Computed values

formula; symmetry; system; theory; remark; result
amorphous 3:1:2 indium-gallium-zinc oxide; -; O atom (neighbours Ga at 1.88 Å (which has 4 O), Zn at 1.94 Å (4 O), Ga at 2.07 Å (5 O)), no defects, quench #4; r2SCAN ΔSCF; "not checked against measurements; a learned potential made the glass"; core-level O 1s binding-energy shift (relative to its element's mean in the defect-free film) -0.01 eV
alpha-Al2O3; R-3c; Bi on Al's site, charge 0, atom: O with 4 Al at 1.87 to 2.05 Å, 3.1 Å from the defect; PBEsol ΔSCF on r2SCAN geometries; such values missed their lab check; core-level O 1s binding-energy shift (relative to the perfect crystal) 0.01 eV
a-HfO2/a-InGaZnO4 stack; -; "O atom (bonded to 1 Ga at 1.81 Å, 1 Zn at 1.98 Å and 1 In at 2.11 Å; 6.5 Å into the amorphous InGaZnO4 from the interface) in a stack"; PBEsol ΔSCF on HSE06 geometries; "atoms' shifts narrowly missed their lab check; one small model of the interface"; "core-level O 1s binding-energy shift (relative to the mean line inside the amorphous InGaZnO4) 0.15 eV; initial-state part of the O 1s shift (relative to the mean line inside the amorphous InGaZnO4) 0.00 eV; final-state (screening) part of the O 1s shift (relative to the mean line inside the amorphous InGaZnO4) 0.15 eV"
a-Al2O3/a-In3GaZn2O8 stack; -; "O atom (bonded to 2 Al at 1.71 to 1.73 Å and 1 In at 2.24 Å; 0.6 Å into the amorphous In3GaZn2O8 from the interface) in a stack"; HSE06 ΔSCF; "atoms' shifts narrowly missed their lab check; one small model of the interface"; core-level O 1s binding-energy shift (relative to the mean line inside the amorphous In3GaZn2O8) 0.22 eV
SiO2 on fully relaxed (001) Si0.75Ge0.25; -; "O atom (bonded to 2 Si at 1.60 Å with an angle of 144°; 6.0 Å into the amorphous SiO2 from the interface) in a stack"; r2SCAN ΔSCF on HSE06 geometries; "atoms' shifts narrowly missed their lab check; one small model of the interface; the alloy is an ordered stand-in"; core-level O 1s binding-energy shift (relative to the mean line inside the amorphous SiO2) -0.06 eV
(101) surface of α-cristobalite SiO2 with Si-CH3 groups at a coverage of 4.9 nm⁻²; -; "O atom (in N2O; bonded to N, and to Si of the surface) of reacted N2O (turned into CH3N2O (with CH3 from the slab, on Si)), areal coverage of 0.61 per square nanometer"; HSE06 ΔSCF on r2SCAN+rVV10 geometries; "not checked against measurements; other products may be lower"; core-level O 1s binding-energy shift (relative to O bonded to N in gaseous N2O) -4.75 eV
In-Zn-O in the amorphous phase (In:Zn at. ratio 1:5); -; "O atom (of a hydroxyl; neighbours Zn at 2.07 Å (which has 4 O), Zn at 2.08 Å (4 O), In at 2.30 Å (5 O); H at 0.973 Å; 0.97 Å from the defect) at an O vacancy holding two H (charge +2; as one H on metal and a hydroxyl; the missing O was bonded to 3 In; nearest metals In at 2.1 Å, In at 2.2 Å, In at 2.9 Å, Zn at 3.5 Å and In at 3.6 Å)"; HSE06 ΔSCF on r2SCAN geometries; "a learned potential made the glass; without the cell's charged background, about 0.2 eV higher per unit of positive charge"; core-level O 1s binding-energy shift (relative to its element's mean in the defect-free film) 1.82 eV
amorphous In-Ga-Zn oxide (In:Ga:Zn = 2:1:2); -; O atom (neighbours Zn at 1.94 Å (which has 4 O), Zn at 2.05 Å (4 O), In at 2.15 Å (6 O), In at 2.21 Å (5 O)), defect-free, quenched sample 4; HSE06 ΔSCF on r2SCAN geometries; "not checked against measurements; a learned potential made the glass"; core-level O 1s binding-energy shift (relative to its element's mean in the defect-free film) 0.03 eV
non-crystalline InGaZnO4 formed by cooling at 3 kelvin per picosecond; -; "O atom (neighbours In at 2.19 Å (which has 4 O), In at 2.20 Å (5 O), In at 2.22 Å (5 O), In at 2.30 Å (6 O); 2.65 Å from the defect) at an O vacancy holding one H (charge +1; as H on metal; the missing O was bonded to 2 In and 1 Zn; nearest metals Zn at 1.8 Å, In at 2.1 Å, In at 2.1 Å, Ga at 3.3 Å and Zn at 3.5 Å)"; LAK ΔSCF on r2SCAN geometries; "not checked against measurements; a learned potential made the glass; without the cell's charged background, about 0.2 eV higher per unit of positive charge"; core-level O 1s binding-energy shift (relative to its element's mean in the defect-free film) 0.10 eV
o-Hf0.5Zr0.5O2(100) on a-SiO2; -; "O atom (bonded to 2 Si at 1.62 Å with an angle of 160°; 4.9 Å from the defect's centre; 5.3 Å into the amorphous SiO2 from the interface) at an O vacancy (charge 0; 3.3 Å into the amorphous SiO2 from the interface) in a stack"; PBEsol ΔSCF on HSE06 geometries; "atoms' shifts narrowly missed their lab check; one small model of the interface; the alloy is an ordered stand-in; includes this model's interface dipole"; "core-level O 1s binding-energy shift (relative to the mean line inside the orthorhombic Hf0.5Zr0.5O2 without the defect) 1.97 eV; initial-state part of the O 1s shift (relative to the mean line inside the orthorhombic Hf0.5Zr0.5O2 without the defect) 0.25 eV; final-state (screening) part of the O 1s shift (relative to the mean line inside the orthorhombic Hf0.5Zr0.5O2 without the defect) 1.72 eV"
a-HfO2/a-Al2O3 stack; -; "O atom (bonded to 3 Al at 1.80 to 1.86 Å; 4.1 Å from the defect's centre; 2.8 Å into the amorphous Al2O3 from the interface) at interstitial H (charge -1; 0.1 Å into the amorphous HfO2 from the interface) in a stack"; PBEsol ΔSCF on HSE06 geometries; "atoms' shifts narrowly missed their lab check; one small model of the interface; includes a wider rearrangement of the stack; the band offset between the layers probably has the wrong sign"; "core-level O 1s binding-energy shift (relative to the mean line inside the amorphous HfO2 without the defect) 0.46 eV; initial-state part of the O 1s shift (relative to the mean line inside the amorphous HfO2 without the defect) -0.55 eV; final-state (screening) part of the O 1s shift (relative to the mean line inside the amorphous HfO2 without the defect) 1.01 eV"
amorphous HfO2 on monolayer MoS2; -; "O atom (bonded to 1 H at 0.98 Å and 2 Hf at 2.11 to 2.12 Å; bonded to the added H; 6.4 Å into the amorphous HfO2 from the interface) at interstitial H (charge +1; 5.9 Å into the amorphous HfO2 from the interface) in a stack"; HSE06 ΔSCF on HSE06+D3(BJ) geometries; "atoms' shifts narrowly missed their lab check; one small model of the interface"; core-level O 1s binding-energy shift (relative to the mean line inside the amorphous HfO2 without the defect) 1.68 eV
amorphous 3:1:1 indium-gallium-zinc oxide; -; "O atom (of a hydroxyl; neighbours In at 2.12 Å (which has 5 O), In at 2.31 Å (6 O); H at 0.979 Å; 0.98 Å from the defect) at interstitial H (charge +1; as a hydroxyl; nearest metals In at 2.5 Å, Ga at 2.6 Å, In at 2.7 Å, In at 2.7 Å and In at 2.8 Å)"; LAK ΔSCF on r2SCAN geometries; "a learned potential made the glass; without the cell's charged background, about 0.2 eV higher per unit of positive charge"; core-level O 1s binding-energy shift (relative to its element's mean in the defect-free film) 1.59 eV
2×1-reconstructed Si(100) slab with both atoms of every dimer singly F-terminated; -; "O atom (in C2H4O2; bonded to C, and to Si of the surface) of reacted acetic acid (inserted into a surface Si-Si bond), areal coverage of 0.85 per square nanometer"; HSE06 ΔSCF on r2SCAN+rVV10 geometries; "not checked against measurements; other products may be lower"; core-level O 1s binding-energy shift (relative to O bonded to C in gaseous AcOH) -0.15 eV
atomistic model 3 of SiO2 on the (001) surface of silicon; -; "O atom (bonded to 2 Si at 1.63 to 1.64 Å with an angle of 131°; 3.5 Å from the defect's centre; 1.7 Å into the Si from the interface) at a Si dangling bond (backed by three Si, a model of the Pb1 centre) (charge -1; 0.7 Å into the Si from the interface) in a stack"; r2SCAN ΔSCF on HSE06 geometries; "atoms' shifts narrowly missed their lab check; one small model of the interface"; core-level O 1s binding-energy shift (relative to the same atom without the defect) -0.68 eV
monoclinic HfO2; P21/c; phosphorus at the hafnium position (P_Hf), charge +1, atom: O with 1 P at 1.54 Å and 2 Hf at 2.59 to 2.71 Å, 1.5 Å from the defect; HSE06 ΔSCF on r2SCAN geometries; such values missed their lab check; "core-level O 1s binding-energy shift (relative to the same site in the perfect crystal) 1.26 eV; core-level O 1s binding-energy shift (relative to the mean over O's sites in the perfect crystal) 1.52 eV"
MIM structure with a monoclinic HfO2(010) dielectric, TiN(001) electrodes and 3.7 × 10¹⁴ cm⁻² of excess O; -; "O atom (bonded to 1 Al at 1.84 Å and 2 Hf at 2.04 to 2.22 Å; bonded to the added Al; 2.0 Å into the monoclinic HfO2(010) from the electrode's outer plane) at Al on Ti's site (in the electrode's outer plane) in a stack"; r2SCAN ΔSCF; "atoms' shifts narrowly missed their lab check; one small model of the interface; the shift's zero is unsure by a few tenths of an eV"; core-level O 1s binding-energy shift (relative to the mean line 3 to 5.5 Å from the metal in the monoclinic HfO2(010) without the defect) -0.20 eV
adsorbate-free Ir(111); -; "O atom (in C4MoO4; bonded to C; O-C 1.14 Å; one of 2 alike) of reacted Mo(CO)6 (split into C4MoO4 (on Ir) and 2 × CO (on Ir)), areal coverage of 0.98 per square nanometer"; r2SCAN ΔSCF on r2SCAN+rVV10 geometries; "not checked against measurements; other products may be lower"; "core-level O 1s binding-energy shift (relative to O bonded to C in gaseous hexacarbonylmolybdenum, after adding the adsorbate-free surface's work function) -2.25 eV; initial-state part of the O 1s shift (relative to O bonded to C in gaseous hexacarbonylmolybdenum, after adding the adsorbate-free surface's work function) 0.04 eV; final-state (screening) part of the O 1s shift (relative to O bonded to C in gaseous hexacarbonylmolybdenum, after adding the adsorbate-free surface's work function) -2.29 eV"
amorphous In-Zn oxide (In:Zn = 1:3); -; "O atom (neighbours Zn at 1.86 Å (which has 4 O), Zn at 1.91 Å (4 O), Zn at 1.98 Å (4 O); 3.08 Å from the defect) at an O vacancy holding one H (charge +1; as H on metal; the missing O was bonded to 1 In and 3 Zn; nearest metals Zn at 1.9 Å, In at 2.1 Å, Zn at 2.3 Å, Zn at 2.8 Å and Zn at 3.2 Å)"; r2SCAN ΔSCF; "not checked against measurements; a learned potential made the glass; without the cell's charged background, about 0.2 eV higher per unit of positive charge"; core-level O 1s binding-energy shift (relative to its element's mean in the defect-free film) -0.46 eV
amorphous 1:3:2 indium-gallium-zinc oxide; -; "O atom (neighbours Ga at 1.82 Å (which has 4 O), Ga at 1.87 Å (5 O), Zn at 2.01 Å (5 O); 3.31 Å from the defect) at an O vacancy (charge +2; the missing O was bonded to 1 In, 1 Ga and 1 Zn; nearest metals In at 2.4 Å, Zn at 2.4 Å, Ga at 3.2 Å, Ga at 3.3 Å and In at 3.4 Å)"; LAK ΔSCF on r2SCAN geometries; "not checked against measurements; a learned potential made the glass; includes a lasting rearrangement of the glass; without the cell's charged background, about 0.2 eV higher per unit of positive charge"; core-level O 1s binding-energy shift (relative to its element's mean in the defect-free film) -0.51 eV
model 3 of the polar SiO2/4H-SiC interfaces; -; "O atom (bonded to 2 Si at 1.62 to 1.63 Å with an angle of 125°; 5.0 Å into the amorphous SiO2 from the interface at the Si face (0001) of 4H-SiC) in a stack"; HSE06 ΔSCF; "atoms' shifts narrowly missed their lab check; one small model of the interface"; core-level O 1s binding-energy shift (relative to the mean line inside the amorphous SiO2) -0.13 eV
In-Zn-O in the amorphous phase (In:Zn at. ratio 1:2); -; "O atom (of a hydroxyl; neighbours Zn at 2.07 Å (which has 4 O), In at 2.16 Å (5 O), In at 2.20 Å (6 O); H at 0.966 Å; 0.97 Å from the defect) at interstitial H (charge +1; as a hydroxyl; nearest metals Zn at 2.5 Å, Zn at 2.6 Å, In at 2.6 Å, In at 2.6 Å and Zn at 2.8 Å)"; LAK ΔSCF on r2SCAN geometries; "a learned potential made the glass; without the cell's charged background, about 0.2 eV higher per unit of positive charge"; core-level O 1s binding-energy shift (relative to its element's mean in the defect-free film) 2.52 eV
HfZrO4; Pc; Sb on Hf's site, polar orthorhombic phase, Hf and Zr in alternate (001) planes, charge +1, atom: O with 1 Sb at 1.96 Å, 1 Hf at 2.22 Å and 1 Zr at 2.27 Å, 2.0 Å from the defect; PBEsol ΔSCF on r2SCAN geometries; such values missed their lab check; "core-level O 1s binding-energy shift (relative to the same site in the perfect crystal) 0.67 eV; core-level O 1s binding-energy shift (relative to the mean over O's sites in the perfect crystal) 0.44 eV"
bare Ru(0001); -; "O atom (in Cl3MoO; bonded to Mo, and to Ru of the surface) of the adsorbed product of the step MoOCl4 → MoOCl3* + Cl*, coverage 0.99 per nm²"; r2SCAN ΔSCF on r2SCAN+rVV10 geometries; "not checked against measurements; the product may have lower forms"; "core-level O 1s binding-energy shift (relative to O bonded to Mo in gaseous MoOCl4, after adding the adsorbate-free surface's work function) -4.17 eV; initial-state part of the O 1s shift (relative to O bonded to Mo in gaseous MoOCl4, after adding the adsorbate-free surface's work function) -1.29 eV; final-state (screening) part of the O 1s shift (relative to O bonded to Mo in gaseous MoOCl4, after adding the adsorbate-free surface's work function) -2.88 eV"
amorphous 1:2:1 indium-gallium-zinc oxide; -; "O atom (neighbours Ga at 1.82 Å (which has 4 O), Zn at 1.97 Å (4 O), In at 2.15 Å (6 O); 2.62 Å from the defect) at an O vacancy holding one H (charge -1; as H on metal; the missing O was bonded to 1 In, 1 Ga and 1 Zn; nearest metals In at 2.0 Å, Zn at 2.1 Å, Ga at 2.6 Å, Ga at 3.2 Å and Zn at 3.5 Å)"; HSE06 ΔSCF on r2SCAN geometries; "not checked against measurements; a learned potential made the glass; metals trap two of the electrons, and in HSE06 such forms are almost never as stable as charge +1; includes a lasting rearrangement of the glass; without the cell's charged background, about 0.2 eV higher per unit of positive charge"; core-level O 1s binding-energy shift (relative to its element's mean in the defect-free film) -0.09 eV
bixbyite Y2O3; -; vacancy–hydrogen defect pair (V_O–H_i), charge -1, atom: O with 4 Y at 2.21 to 2.29 Å, 2.5 Å from the defect; HSE06 ΔSCF on r2SCAN geometries; such values missed their lab check; core-level O 1s binding-energy shift (relative to the perfect crystal) -0.38 eV
rutile GeO2; P42/mnm; nitrogen at the oxygen position (N_O), charge -1, atom: O with 3 Ge at 1.85 to 1.91 Å, 2.5 Å from the defect; HSE06 ΔSCF on r2SCAN geometries; such values missed their lab check; core-level O 1s binding-energy shift (relative to the perfect crystal) -0.76 eV
In-Ga-O in the amorphous phase (In:Ga at. ratio 1:5); -; "O atom (neighbours Ga at 1.89 Å (which has 4 O), Ga at 1.92 Å (4 O), In at 2.25 Å (5 O), In at 2.53 Å (5 O); 2.51 Å from the defect) at an O vacancy (charge +2; the missing O was bonded to 1 In and 3 Ga; nearest metals In at 2.0 Å, Ga at 2.2 Å, Ga at 2.4 Å, Ga at 2.8 Å and Ga at 3.3 Å)"; LAK ΔSCF on r2SCAN geometries; "not checked against measurements; a learned potential made the glass; includes a lasting rearrangement of the glass; without the cell's charged background, about 0.2 eV higher per unit of positive charge"; core-level O 1s binding-energy shift (relative to its element's mean in the defect-free film) 0.70 eV
amorphous 5:1:3 indium-gallium-zinc oxide; -; O atom (neighbours Zn at 1.94 Å (which has 4 O), In at 2.16 Å (6 O), In at 2.17 Å (6 O), In at 2.23 Å (6 O)), no defects, quench #4; HSE06 ΔSCF on r2SCAN geometries; "not checked against measurements; a learned potential made the glass"; core-level O 1s binding-energy shift (relative to its element's mean in the defect-free film) 0.05 eV
In-Ga-O in the amorphous phase (In:Ga at. ratio 2:1); -; "O atom (neighbours Ga at 1.93 Å (which has 5 O), In at 2.11 Å (6 O), In at 2.18 Å (5 O); 1.87 Å from the defect) at an O vacancy (charge +2; the missing O was bonded to 3 In and 1 Ga; nearest metals Ga at 2.1 Å, In at 2.2 Å, In at 2.6 Å, In at 2.6 Å and Ga at 3.3 Å)"; HSE06 ΔSCF on r2SCAN geometries; "not checked against measurements; a learned potential made the glass; without the cell's charged background, about 0.2 eV higher per unit of positive charge"; core-level O 1s binding-energy shift (relative to its element's mean in the defect-free film) 0.47 eV
amorphous Al2O3 capacitor with Mo(110) electrodes and 6.2 excess O atoms per nm²; -; "O atom (bonded to 3 Al at 1.76 to 2.03 Å; 2.7 Å from the defect's centre; 5.3 Å into the amorphous Al2O3 from the electrode's outer plane) at interstitial O (3.5 Å into the amorphous Al2O3 from the electrode's outer plane) in a stack"; LAK ΔSCF on r2SCAN geometries; "atoms' shifts narrowly missed their lab check; one small model of the interface; the stack has a lower, rebuilt form; includes a wider rearrangement of the stack"; core-level O 1s binding-energy shift (relative to the same atom without the defect) -0.69 eV
In2O3 with an amorphous structure; -; "O atom (of a hydroxyl; neighbours In at 2.19 Å (which has 5 O), In at 2.34 Å (6 O), In at 2.37 Å (6 O); H at 0.992 Å; 0.99 Å from the defect) at interstitial H (charge -1; as a hydroxyl; nearest metals In at 2.6 Å, In at 2.7 Å, In at 3.0 Å, In at 3.2 Å and In at 3.2 Å)"; HSE06 ΔSCF on r2SCAN geometries; "a learned potential made the glass; it may ionize in a larger cell; metals trap two of the electrons, and in HSE06 such forms are almost never as stable as charge +1; includes a lasting rearrangement of the glass; without the cell's charged background, about 0.2 eV higher per unit of positive charge"; core-level O 1s binding-energy shift (relative to its element's mean in the defect-free film) 1.55 eV